Computed values

| crystal | system | theory | remark | result |
|---|---|---|---|---|
| the reaction SiH3OC(CH3)(CHC(CH3)(O))* → acac* + SiH3* on Mo(111) | acac: acetylacetonate | harmonic transition-state theory on r2SCAN+rVV10//rev-vdW-DF2 | the same calculation in rev-vdW-DF2 missed its lab check on barriers; it probably has a faster way to split; only an estimate, as no saddle converged | log10(k_rev/s⁻¹) at 300 °C, per site at unit coverages -5.1; common logarithm of the reaction probability per molecule striking the surface from the gas at 300 °C 0.0 |
| the reaction SiH3SiH2* → SiH3* + SiH2* on Mo/Si-terminated tetragonal MoSi2(110) | - | harmonic transition-state theory on r2SCAN+rVV10//rev-vdW-DF2 | the same calculation in rev-vdW-DF2 missed its lab check on barriers | log10(k_rev/s⁻¹) at 300 °C, per site at unit coverages 8.1 |
| the reaction [CH3][N]1[Si]2[N]([CH3])[C]12[CH3]* → cyclo[C(CH3)(NCH3)N(CH3)Si]* on Ru(10-11) | - | harmonic transition-state theory on rev-vdW-DF2 | this method missed its lab check on barriers; a pose with a barely broken bond is lower; further bonds break past the saddle | log10(k_rev/s⁻¹) at 300 °C 9.3 |
| TaHCl4(ads) → TaCl4(ads) + H(ads) on Al-terminated Al3Ta(110) | - | harmonic transition-state theory on r2SCAN+rVV10//rev-vdW-DF2 | the same calculation in rev-vdW-DF2 missed its lab check on barriers; the program warned about an electronic state | log10(k_rev/s⁻¹) at 300 °C, per site at unit coverages 8.5 |
| HCl* → Cl* + H* on Rh(111) | - | harmonic transition-state theory on RPBE//rev-vdW-DF2 | no saddle was found on the path | log10(k_rev/s⁻¹) at 300 °C, per site at unit coverages 3.7; common logarithm of the reaction probability per molecule striking the surface from the gas at 300 °C -2.3 |
| I transfer from Al(N(CH3)2)2I* to the Al/Sc-terminated Al3Sc(111) surface to give Al(N(CH3)2)2* and I* | - | harmonic transition-state theory on r2SCAN+rVV10//rev-vdW-DF2 | the same calculation in rev-vdW-DF2 missed its lab check on barriers; no saddle, as the path falls straight to the products | log10(k_rev/s⁻¹) at 300 °C, per site at unit coverages 9.6; common logarithm of the reaction probability per molecule striking the surface from the gas at 300 °C 0.0 |
| splitting of surface-bound SiH2Cl2 into surface-bound SiH2Cl and one chlorine adatom on the Si termination of C54-TiSi2(111) precovered with N(CH3)2 at an areal density of 3.7 nm⁻² | 1.36 nm² of surface per periodic cell | harmonic transition-state theory on RPBE//rev-vdW-DF2 | the layer rearranges into a higher form than its reference, and a lower one may exist | log10(k_rev/s⁻¹) at 300 °C, per site at unit coverages 0.4; log10 of the reactive sticking coefficient at 300 °C, neglecting site blocking by the layer -21.8 |
| SiH2N(CH3)2_ads → SiHN(CH3)2_ads + H_ads on silicon-terminated tetragonal WSi2(112) | - | harmonic transition-state theory on RPBE//rev-vdW-DF2 | the surface itself rearranges | log10(k_rev/s⁻¹) at 300 °C, per site at unit coverages 7.8 |